When Ta2WIr [Fm-3m] is calculated with DFT (r2SCAN), the cell volume per atom is 16.4 Å³/atom.